DFT results

Formula; Symmetry; System; Theory; Remark; Migration energy [eV]; Migration volume (positive if pressure raises the barrier) [Å³]; dE_m/dε for in-plane biaxial strain, (001) plane (ε > 0 in tension) [meV/%]; Smallest signed change in migration barrier per unit tensile strain over all orientations, uniaxial stress along [110] [meV/%]; Highest change in migration barrier per unit tensile strain over all orientations, uniaxial stress along [110] [meV/%]
3C-silicon carbide; F-43m; Ti interstitial migration, path: the lowest for long-range travel, charge +4; DFT-HSE06; not checked against measurements; 3.65; 0.5; -9; -85; 75